[LAK on r2SCAN geometries] In-Ga-O in the amorphous phase (In:Ga at. ratio 1:2), Ga atom (bonded to 4 O; to 5 O without the defect; 3.40 Å from the defect) at interstitial H (charge -1; as a hydroxyl; nearest metals Ga at 2.4 Å, Ga at 2.6 Å, In at 2.7 Å, Ga at 2.9 Å and In at 2.9 Å) (remark: such values missed their lab check; a learned potential made the glass; metals trap two of the electrons, and in HSE06 such forms are almost never as stable as charge +1; includes a lasting rearrangement of the glass): quadrupole coupling C_Q of ⁷¹Ga = 20.0 MHz
[r2SCAN-D4//ωB97X-D3(BJ)] the gas-phase abstraction Ru(C6H6)(chd) + Br → Ru(cyclo[CH2CHCHCHCHCH])(C6H6) + HBr, chd: 1,3-cyclohexadiene (remark: the same calculation in ωB97M-V missed its lab check on activation energies; the saddle lies below the separated products): activation enthalpy at 298 K (from separated reactants, doublet path) = -62.7 kJ/mol
[r2SCAN+rVV10//rev-vdW-DF2] HCOO on the hfac-covered Rh(211) surface (1.7 hfac nm⁻²), 1.78 nm² cell, hfac: hexafluoroacetylacetonate (remark: the same calculation in rev-vdW-DF2 missed its lab check on clean surfaces; the layer has a lower arrangement that the search missed; the search may have missed a lower arrangement of the layer; the slab's lower magnetic state isn't used; the clean surface's cell may differ in width): change in adsorption energy from the clean surface (positive if weaker) = 0.01 eV
[r2SCAN ΔSCF on r2SCAN+rVV10 geometries] 2×1-reconstructed Si(100) slab with both atoms of every dimer singly H-terminated, N atom (in C6H18N3V; bonded to 2 C and V; one of 3 alike) of the adsorbed product of the step Si-H* + V(NMe2)4 → Si-V(NMe2)3* + HNMe2, coverage 0.85 per nm² (remark: its lab check passed, but had no case like this; the product may have lower forms): core-level N 1s binding energy (from the vacuum level of the adsorbate-free surface, calibrated to one measured line) = 402.65 eV
[optB88-vdW//rev-vdW-DF2] elementary step SiHCl₃* → SiCl₃* + H* on tetragonal MoSi₂(112) (Si termination) with C₆H₆ pre-adsorbed at 1.8 per nm², 1.65 nm² cell (remark: the same calculation in rev-vdW-DF2 missed its lab check on clean surfaces' barriers; any barrier to entering the layer is left out; only an estimate, as no saddle converged): energy of the transition state relative to the gas-phase reactant = -0.21 eV
[HSE] missing oxygen atom near the interface of o-HfO₂(100) on a-SiO₂, 3.0 Å into the orthorhombic HfO2 from interface 2, at a site bonded to 4 Hf (remark: one site in one model; a metastable level; this method missed its lab check; includes rebonding): vertical level above valence band of orthorhombic HfO2 (charge -1 to -2) = 6.09 eV, relaxation energy after the vertical transition (charge -1 to -2) = 1.00 eV, vertical level above valence band of orthorhombic HfO2 (charge -2 to -1) = 4.03 eV, relaxation energy after the vertical transition (charge -2 to -1) = 1.06 eV, mass-weighted displacement ΔQ between the charge states (-1/-2) = 12.3 amu^½ Å
[binary-encounter-Bethe (BEB) theory on Hartree-Fock orbitals with an ωB97M-V threshold] gaseous Li(allyl), name: (allyl)lithium (remark: this method missed its lab check): peak total electron-impact ionization cross section = 10.1 Å²
[harmonic transition-state theory on r2SCAN+rVV10//rev-vdW-DF2] reaction Ni(EtCp)2* → Ni(cyclo[C(CHCH3)CHCHCHCH])(EtCp)* + H* on Ni/Si-terminated NiSi(111) precovered with 2.6 N(CH3)2 per nm², 1.54 nm² cell (remark: the same calculation in rev-vdW-DF2 missed its lab check on clean surfaces' barriers; may be too fast, as any rise to the separated fragments isn't counted): log10 of the forward rate constant in s⁻¹ (200 °C) = 3.0, log10 of the forward rate constant in s⁻¹ (300 °C) = 4.9, log10 of the forward rate constant in s⁻¹ (400 °C) = 6.2
[RPBE//rev-vdW-DF2] reaction Al(Me-amd)(C2H5)* → Al(C2H5)* + Me-amd* on Al/Cu-terminated θ-CuAl2(101), Me-amd: N,N'-dimethylacetamidinate (remark: this method puts whole depositions too far uphill): reaction energy (each species adsorbed separately) = 0.09 eV
[ωB97M-V//ωB97X-D3(BJ)] reactant complex of the gas-phase abstraction Si(CH3)3(N(CH3)2) + O → Si(CH3)3(N(CH2)(CH3)) + OH, triplet (remark: not checked against measurements): enthalpy at 298 K relative to the separated reactants = -33.4 kJ/mol
[r2SCAN+rVV10] monolayer GaSe-type InS on a polar α-In₂Se₃-type In₂S₃ monolayer, 1×1 on 1×1 cells, the polar layer strained to fit, the polar layer's dipole towards GaSe-type InS, which lies on its fourfold side (remark: not checked against measurements): valence band maximum relative to the vacuum above (at 0.25 of the way from Γ to M) = -5.760 eV, share of the valence band maximum on layer 1 from the bottom = 100 %, share of the valence band maximum on layer 2 from the bottom = 0.00 %, conduction band minimum relative to the vacuum above (at Γ) = -4.475 eV, share of the conduction band minimum on layer 1 from the bottom = 30 %, share of the conduction band minimum on layer 2 from the bottom = 70 %
[PBEsol on r2SCAN+rVV10 geometries] a free-standing (100) film of 6 cation layers cut from polar orthorhombic (Pca21) ZrO2, polar axis c, in-plane lattice relaxed, with areas as cut, bare (remark: not checked against measurements; the film left that phase as it relaxed, and what it became depends on the search): excess energy per surface area (mean of both faces, relative to the crystal) = 0.905 J/m², energy relative to the bulk monoclinic (P21/c) phase = 294.6 meV per cation
[HISS] O vacancy with added H near the amorphous La₂O₃/amorphous SiO₂ interface, 6.1 Å into the amorphous La2O3 from interface 1 (remark: one site in one model; a metastable level in HSE06; the passivant doesn't stay bonded at the defect; its depth differs with its charge; the same calculation in HSE06 missed its lab check): transition level above valence band of amorphous La2O3 (+3/+2) = 3.87 eV
[PBEsol on r2SCAN geometries] amorphous SiO2 with 1.4 free OH per nm², one impact of a neutral 5 eV Cl atom, incident along the normal, on a line that passes 0.34 Å from O 0.6 Å below the top and 1.46 Å from Si 1.2 Å below the top, slab at 0 K, at the moment of the greatest force on the projectile (remark: not checked against measurements; one trajectory, not a mean; a learned potential made the glass): potential energy (relative to the slab at rest and the projectile far away) = 1.31 eV
[HSE] Cu on Ga's site near the interface of amorphous Al2O3 on amorphous InGaZnO4, 0.5 Å into the amorphous InGaZnO4 from interface 2, at a site bonded to 5 O (remark: one site in one model): net spin moment (charge state -1) = 1 μB, length of the Cu atom's shortest bond, to O (charge state -1) = 1.878 Å, intrinsic atomic orbital (IAO) charge of the Cu atom (charge state -1) = 1.30 e, largest Hirshfeld spin of one atom, on Cu (charge state -1) = 0.73 μB
[DD-PBE0 on HSE06 geometries] 4H-silicon carbide, platinum at an interstitial site, 4H polytype, charge -1, spin 1/2, about C1 symmetry, nucleus: C with 4 Si at 1.81 to 1.89 Å, 1.81 Å from the atom with the most spin: isotropic ¹³C hyperfine coupling a = 29.7 MHz, axial ¹³C hyperfine coupling b (A∥ = a + 2b) = 4.09 MHz, net spin on the atom (in its Voronoi cell) = 0.044 electrons
[PBEsol on rescaled r2SCAN geometries] single F atom inserted into amorphous Ta₄N, mean over cells, without zero-point energy (remark: not checked against measurements; a most stable site has a host atom moved to another place, and a lower one may have been missed; for H in metallic glasses such barriers are mostly above the measured ones; a learned potential made the glass): activation energy of diffusion = 2.05 eV
[binary-encounter-Bethe (BEB) theory on G0W0 levels//ωB97X-D3(BJ)] gaseous Rh(MeCp)(C4H6), name: (butadiene)(methylcyclopentadienyl)rhodium (remark: not checked against measurements): peak total electron-impact ionization cross section = 33.7 Å², electron energy at the peak of the ionization cross section = 71 eV
[transition-state theory on r2SCAN+rVV10] amorphous CaMgSi2O6, reaction Ca-O + H2 → Ca-H + H-O of one molecule with one Ca-O bond, at one 2.45 Å bond picked for a low product, with the attacked Ca bonded to 5 O, and the leaving O to 1 Si, 1 Mg and 1 Ca at angles of 98° and 137° to the bond (remark: not checked against measurements; a learned potential made the glass; other bonds change too; the search is unsure in glasses with a metal; no tunnelling or back reaction): log10 of the rate per bond in s⁻¹ (in equilibrium with the gas at 1 bar, 400 °C) = -3.1, log10 of the rate per bond in s⁻¹ (in equilibrium with the gas at 1 bar, 900 °C) = 0.9
[r²SCAN] orthorhombic-phase Hf₀.₅Zr₀.₅O₂ with TiN(111) top and bottom electrodes, O atom (bonded to 3 Ti at 2.06 to 2.54 Å and 2 Hf at 2.17 to 2.27 Å; 2.6 Å from the defect's centre; 1.5 Å outside the electrode's outer plane that the polarization points away from) at interstitial H (1.8 Å into the orthorhombic Hf0.5Zr0.5O2 from the electrode's outer plane that the polarization points away from) in a stack (remark: one small model of the interface; the stack's own moments are left out): Bader charge of O (ground state) = -1.43 e
[DFT-LDA] (K, Ta) co-doped Ruddlesden-Popper Sr₄Ti₃O₁₀ (1 K on Sr sites and 1 Ta on Ti sites per 2 formula units), lowest arrangement found, stress-free, space group C2, the ideal Ruddlesden-Popper cell's axes a ≤ b (remark: not checked against measurements; includes local shifts around the defects): mean polar displacement of Ti along a = 0.000 Å, mean polar displacement of Ti along b = 0.000 Å, mean polar displacement of Ti along c = 0.063 Å, ionic polarization from formal charges = 7.2 μC/cm²
[ωB97M-V//r2SCAN+rVV10] otherwise clean GaN(101̄0) with one Sc atom in the nearest like top site that isn't bonded to the site, reaction CH3* + H* → CH4(g) (recombinative desorption) at two bonded surface atoms (Ga-CH3 and N-H), 1.32 nm² cell (remark: not checked against measurements): reaction energy (to the separated products) = 1.78 eV, reaction energy (to the adsorbed products, before desorption) = 1.27 eV, desorption energy of the gaseous product = 0.51 eV
[ωB97X-D3(BJ)] prereaction complex for the ligand exchange Sn(CH₃)Cl(g) + Al(CH₃)₃(g) → Sn(CH₃)₂(g) + Al(CH₃)₂Cl(g), singlet: Al-Cl distance (bond that the reaction forms) = 4.21 Å, Al-Cl Mayer bond order (bond that the reaction forms) = 0.00
[ωB97X-D3(BJ)] reactant complex of the gas-phase abstraction Ta((CH3)3CN)(N(CH3)2)3 + OH → Ta(CH3C(CH2)(CH3)N)(N(CH3)2)3 + H2O, doublet: entropy at 298 K and 1 bar relative to the separated reactants = -133.6 J/(mol K), Ta-O distance (additional bond between the two reactants) = 1.99 Å, Ta-O Mayer bond order (additional bond between the two reactants) = 1.02, total Hirshfeld charge on the first reactant's atoms = 0.23 e, net spin population on the first reactant's atoms = 1.00
[PBE0-D3(BJ)//ωB97X-D3(BJ)] gaseous Co(CO)(NO)(thf), name: carbonyl(nitrosyl)(tetrahydrofuran)cobalt (remark: not checked against measurements; not a one-electron transition, so may not be a spectrum's first strong band): anion vertical detachment energy (the anion is in loosely held pieces) = 2.23 eV
[optB86b-vdW on r2SCAN geometries] NbAl3 (I4/mmm), Ge on Nb's site (remark: not checked against measurements): solution energy (against bulk Ge and bulk Nb) = 3.75 eV
[PBEsol on HSE06 geometries] α-Al2O3 (R-3c), interstitial Rh, charge +1, spin 1, about S6 symmetry, nucleus: O with 4 Al at 1.88 to 2.09 Å and 1 Rh at 2.15 Å, 2.15 Å from the atom with the most spin, mean of 6 alike: isotropic ¹⁷O hyperfine coupling a = -33.3 MHz, axial ¹⁷O hyperfine coupling b (A∥ = a + 2b) = -8.18 MHz, quadrupole coupling eQVzz/h of ¹⁷O = 1.78 MHz, net spin on the atom (in its Voronoi cell) = 0.093 electrons
[r2SCAN+rVV10] borophosphosilicate glass (Si₂₈B₆P₄O₇₅, B:P:Si = 3:2:14), reaction Si-O + CH3OH → Si-OCH3 + H-O of one molecule with one Si-O bond, at one 1.62 Å bond picked as typical, with the attacked Si bonded to 4 O, and the leaving O to 2 Si at an angle of 143° to the bond, at the transition state (remark: the glass is a bond-switching model): Bader charge of the attacked Si = 3.26 e, Bader charge of the leaving O = -1.53 e, Bader charge of the molecule's O = -1.34 e, Bader charge of the transferred H = 0.65 e
[r²SCAN] P substituting for Cu at the coincidence interface of Al-terminated θ-CuAl2(001) with Ti(0001), one solute atom per 1.08 nm², matched at 3:15 surface cells, rotated by 15°, Ti strained by 0.1% and -3.6% (remark: this method missed its lab check; an idealized interface, with no sites tried inside the Ti; the partner has distorted; the host has moments that may be an artifact; the interface was relaxed in a higher electronic state; the conductor would break within itself first; the fracture surfaces are metastable): Rice-Wang change in the work of separation per solute atom (negative if embrittling) (solute on the Ti fracture surface) = -0.44 eV, change in the work of separation per area (solute on the Ti fracture surface) = -0.07 J/m²
[r²SCAN] titanium dioxide(0 0 1) (P4₂/mnm), rutile-type structure, 17.7 Å slab, with a stepped cut in a cell of 4.60 × 9.19 Å, for the O atom 1.47 Å below the outermost atom (remark: may depend on the slab's thickness): Bader charge = -1.07 e, shortest O-Ti distance = 1.815 Å
[HSE06 on r2SCAN geometries] Ga-Zn-O in the amorphous phase (Ga:Zn at. ratio 5:1), O atom (bonded to 3 Ga and 1 Zn; 3.39 Å from the defect) at an O vacancy (charge 0; the missing O was bonded to 3 Ga; nearest metals Ga at 1.6 Å, Ga at 1.7 Å, Ga at 2.1 Å, Zn at 2.8 Å and Ga at 3.0 Å) (remark: such values missed their lab check; a learned potential made the glass): quadrupole coupling C_Q of ¹⁷O = 2.96 MHz
[r2SCAN with HSE06 band edges] rhombohedral barium titanate, lanthanum on the titanium site (remark: this method missed its lab check): highest stable charge = 1 e